Computed values

1. W2Ti2SeTe7 [P3m1, trigonal]: GGA-PBEsol calculated bandgap energy 0.00 eV
2. zinc blende CdS [F-43m, cubic], P = 2 GPa: GW (G0W0 from PBE) calculated bandgap energy 2.01 eV; vs experiment: CdS (cubic, F-43m) at ambient pressure: band gap 2.5 eV (298 K)